First-principles data

adsorbate-free Cu(111), surface Cu atom (bonded to 9 Cu, and to S of the adsorbate; 0.1 Å above the adsorbate-free surface's top heavy atom) beside intact adsorbed thiophene, surface coverage 1.14 nm⁻² by r2SCAN+rVV10 => length of the shortest copper–copper bond 2.51 Å, maximum bond distance r_max(Cu–Cu) 2.58 Å, Cu(surface)-S(adsorbate) bond distance 2.42 Å